[r²SCAN] GaInS2 in #166: formation enthalpy = -0.5 eV/atom
[BLYP] HfS2 in #29 (remark: doubtful: it includes the strain energy of another functional's geometry): formation enthalpy = -1.5 eV/atom
[rev-vdW-DF2] Na2Sc2As2O in #139: formation enthalpy = -1.6 eV/atom
[r²SCAN] Ti3NbFe2 in #123: formation enthalpy = -0.1 eV/atom
[rVV10] C6H12S2 in #2: formation enthalpy = -0.2 eV/atom
[BEEF-vdW] C14H12N2Se4 in #2 (remark: doubtful: it includes the strain energy of another functional's geometry): formation enthalpy = 0.1 eV/atom
[r²SCAN] MnCo15 in #221: formation enthalpy = -0.1 eV/atom
[vdW-DF-C09] In2GaAlSb4 in #38: formation enthalpy = -0.1 eV/atom